Computed values

Formula, Symmetry, System, Theory, Bulk modulus B0 [GPa]
Hg2ZnS2Se, P3m1, on the lattice of Cd2ZnS2Se, PET-OMAD-S (machine-learned potential), 62